Crystal, Symmetry, Method, Result
orthorhombic Mg5Zn6Al, Immm, DFT (r2SCAN), "resistivity × MFP, worst axis 9.74 ×10⁻¹⁶ Ω m²"
orthorhombic La4Cu3Al, Pmm2, DFT (r2SCAN), "resistivity × MFP, worst axis 87.0 ×10⁻¹⁶ Ω m²"
tetragonal Sr2AgZn3Ge4, P-4m2, DFT (r2SCAN), "resistivity × MFP, worst axis 32.0 ×10⁻¹⁶ Ω m²"
tetragonal Sc4NiRh3, P4/mmm, DFT (r2SCAN), "resistivity × MFP, worst axis 18.0 ×10⁻¹⁶ Ω m²"
monoclinic Ba2IrS, P21/m, r²SCAN+rVV10, "resistivity × MFP, worst axis 715 ×10⁻¹⁶ Ω m²"
rhombohedral BaAu5, R32, DFT (r2SCAN), "resistivity × MFP, worst axis 26.2 ×10⁻¹⁶ Ω m²"
LaSc2Cu6, P6/mmm, DFT (r2SCAN), "resistivity × MFP, worst axis 11.5 ×10⁻¹⁶ Ω m²"
orthorhombic Ca2PdSi, Amm2, DFT (r2SCAN), "resistivity × MFP, worst axis 54.6 ×10⁻¹⁶ Ω m²"
tetragonal NbFeNi14, P4/mmm, DFT (r2SCAN), "resistivity × MFP, worst axis 15.9 ×10⁻¹⁶ Ω m²; current spin polarisation P 44 %"
monoclinic Pd6Pt2Al, C2/m, DFT (r2SCAN), "resistivity × MFP, worst axis 13.0 ×10⁻¹⁶ Ω m²"
BaY2In2, P4/mbm, DFT (r2SCAN), "resistivity × MFP, worst axis 39.0 ×10⁻¹⁶ Ω m²; current spin polarisation P -11 %"
monoclinic Ag2Au6In, C2/m, DFT (r2SCAN), "resistivity × MFP, worst axis 13.5 ×10⁻¹⁶ Ω m²"
orthorhombic CePdGa3, Cmcm, DFT (r2SCAN), "resistivity × MFP, worst axis 27.9 ×10⁻¹⁶ Ω m²"
orthorhombic Ti2VMo3, Cmmm, DFT (r2SCAN), "resistivity × MFP, worst axis 7.01 ×10⁻¹⁶ Ω m²"
orthorhombic Ca2AgGe2Si, Fmmm, DFT (r2SCAN), "resistivity × MFP, worst axis 112 ×10⁻¹⁶ Ω m²"
monoclinic LiVTe2, C2/m, DFT (r2SCAN), "resistivity × MFP, worst axis 132 ×10⁻¹⁶ Ω m²; current spin polarisation P 45 %"
orthorhombic Mg5Ir2Cu, Pbam, DFT (r2SCAN), "resistivity × MFP, worst axis 22.3 ×10⁻¹⁶ Ω m²"
hexagonal Zr3Rh2IrZn3, P-62m, DFT (r2SCAN), "resistivity × MFP, worst axis 21.4 ×10⁻¹⁶ Ω m²"
tetragonal SrRu2Ga2C, P4/mmm, DFT (r2SCAN), "resistivity × MFP, worst axis 32.0 ×10⁻¹⁶ Ω m²"
orthorhombic La8Ga2Al, Immm, DFT (r2SCAN), "resistivity × MFP, worst axis 23.7 ×10⁻¹⁶ Ω m²"
tetragonal Ba2Pd4ZnGe3, P-4m2, DFT (r2SCAN), "resistivity × MFP, worst axis 30.6 ×10⁻¹⁶ Ω m²"
hexagonal Y2Mn12GaGe11, P6mm, DFT (r2SCAN), "resistivity × MFP, worst axis 90.2 ×10⁻¹⁶ Ω m²; current spin polarisation P -7 %"
tetragonal Ba2NiAgN, P4/mmm, DFT (r2SCAN), "resistivity × MFP, worst axis 32.1 ×10⁻¹⁶ Ω m²"
Ni2AsTe, P-6m2, DFT (r2SCAN), "resistivity × MFP, worst axis 9.53 ×10⁻¹⁶ Ω m²"
rhombohedral CaMgPd4Sn2, R-3m, DFT (r2SCAN), "resistivity × MFP, worst axis 14.8 ×10⁻¹⁶ Ω m²"
monoclinic Ba6SbTe2I3, C2/m, r²SCAN+rVV10, "resistivity × MFP, worst axis 36.9 ×10⁻¹⁶ Ω m²"
hexagonal Y2Co2Te, P63/mmc, DFT (r2SCAN), "resistivity × MFP, worst axis 773 ×10⁻¹⁶ Ω m²"
monoclinic Hf2Ti3Fe2, C2/m, DFT (r2SCAN), "resistivity × MFP, worst axis 33.4 ×10⁻¹⁶ Ω m²"
orthorhombic Ca3Au9Ga2, Pnnm, DFT (r2SCAN), "resistivity × MFP, worst axis 25.4 ×10⁻¹⁶ Ω m²"
orthorhombic SrLaCu3, Cmcm, DFT (r2SCAN), "resistivity × MFP, worst axis 22.1 ×10⁻¹⁶ Ω m²"
orthorhombic ZrNb14W, Cmmm, DFT (r2SCAN), "resistivity × MFP, worst axis 7.29 ×10⁻¹⁶ Ω m²"
NbPdAs2, Pnma, DFT (r2SCAN), "resistivity × MFP, worst axis 38.7 ×10⁻¹⁶ Ω m²"